DFT results

spinel Ni₃O₄ by DFT (PBE) => volume per atom 9.7 Å³ per atom
Cu₆TeSe₅ (space group P3m1), (0001) plane strained biaxially by +2% by DFT (PBE) => out-of-plane strain normal to (0001) -0.976 %